## Ni₅Cu₃In₄ (P3m1), at p = 12 GPa
DFT (PBEsol) results
calculated energy gap: 0.00 eV

## Zn₂V₃MnO₈ (R3̄m), ε_biax = -0.75% in the (0001) plane
DFT (PBEsol) results
calculated energy gap: 0.00 eV

## Al₃BNP₃ (Cm), ε_biax = +1% in the (010) plane
mBEEF results
energy at which optical absorption first reaches 10 per micrometre: 2.929 eV
reflectance (589 nm): 26.89 %
real part of the complex refractive index at 589 nm: 3.149
absorption index k at 589 nm: 0.119
real part of the complex refractive index at 193 nm: 2.228
absorption index k at 193 nm: 2.642

## Lu6Bi2O (Fm-3m)
r2SCAN meta-GGA results
density of states within about 0.2 eV of the Fermi energy: 1.094 states/eV per atom

## B20 CrSi, ε_biax = +3% in the (110) plane
DFT (PBEsol) results
remark: doubtful: the average over energy may be far from the value at the Fermi level itself, and can even change the other way
density of states within about 0.2 eV of the Fermi energy: 1.126 states/eV per atom

## V8CrMo3 (C2/m)
DFT (PBEsol) results
min. optical phonon freq. at Γ (imag. as negative): 159.8 cm^-1

## GeInGaTe4, sheet, on the lattice of GeBiGaTe4
HSE06 hybrid DFT results
calculated energy gap: 0.00 eV

## Nb₄Ru₅Ag (C2/m)
PET-MAD-S 1.6 (machine-learned potential) results
G_Hill: 75.87 GPa
polycrystalline Young's modulus (Hill): 201.4 GPa
ν (Hill average): 0.327
longitudinal sound velocity v_l (polycrystalline): 5.338 km/s
isotropic aggregate V_S: 2.707 km/s
Debye temperature derived from elastic moduli: 360.0 K

## Cs₂SrSnGeTe₄ (Cm)
r2SCAN meta-GGA results
calculated E_g (direct): 1.124 eV

## KNa₅As₂ (Immm)
BEEF-vdW results
min. optical phonon freq. at Γ (imag. as negative): 34.97 cm^-1

## LaCdPO (R-3m)
r2SCAN meta-GGA results
average electron effective mass: 0.56 m₀

## TiOsFeAl (F4̄3m)
AM05+SOC results
density of states within about 0.2 eV of the Fermi energy: 0.850 states/eV per atom
highest spin magnetic moment among all atomic sites: 0.798 μ_B
maximum on-site orbital magnetic moment (absolute value): 0.075 μ_B

## MnFe₃PdNi₃ (Imm2)
MACE-MPA-0 (machine-learned potential) results
min. optical phonon freq. at Γ (imag. as negative): 119.4 cm^-1

## MnFe₃Co (I4mm)
r2SCAN meta-GGA results
remark: doubtful
atomic volume: 12.0 Å3/atom

## Pt₅ZnP (P4/mmm)
r2SCAN meta-GGA results
density of states within about 0.2 eV of the Fermi energy: 0.420 states/eV per atom

## Hf₂TiTe₆ (C2/m), ε_biax = -1% in the (100) plane
SOGGA results
calculated energy gap: 0.00 eV

## CoPdNi (Imm2), ε_biax = -1.6% in the (001) plane
PBEsol+DMFT results
calculated energy gap: 0.00 eV

## Co₄ZnAl₃ (P4/mmm)
BEEF-vdW results
atomic volume: 11.7 Å3/atom

## BeCdHgSe3 (P3m1), -0.5% biaxial strain in the (0001) plane
HSE06 hybrid DFT results
average electron effective mass: 0.11 m₀

## CdZn₃Te₄ (P4̄m2)
MACE-MPA-0 (machine-learned potential) results
heat of formation: -0.49 eV/atom

## MgAl₂Se₄ (Ima2), ordered Ima2 structure
WC results
remark: doubtful: it includes the strain energy of another functional's geometry
ΔE vs. P4̄2m order: 27.43 meV per atom

## C₄N₅S₃ (P1̄), -2% axial strain in the [010] direction
HSE06+D3(BJ) results
density of states within about 0.4 eV of the Fermi energy: 0.154 states/eV per atom

## Fe₄CoPdNi₂ (I4/mmm)
DFT (PBEsol) results
atomic volume: 11.4 Å3/atom

## CrMnPt6 (P4/mmm), -2% biaxial strain in the (110) plane
PBEsol+DMFT results
calculated energy gap: 0.00 eV